First-principles data

When HgPbSe2 (space group P-4m2) (+2% biaxial strain in the (110) plane) is calculated with HSE06, the ε$_⊥$ (normal to the (110) plane) is -3.464 %.
When MgNiO2 (space group Pmmm) (-3% uniaxial strain along [001]) is calculated with TASK, the largest on-site spin moment is 1.544 Bohr magnetons.
We ran HSEsol on ScMg$_2$ (space group Cmcm, no. 63) and found that its near-Fermi-level density of states (DOS, window half-width ≈ 0.2 eV) is 0.519 states/eV per atom.
We ran HSE06 on ZrTa$_2$Ge$_2$Si$_4$ (space group C222, no. 21) and found that its near-Fermi-level density of states (DOS, window half-width ≈ 0.2 eV) is 0.167 states/eV per atom.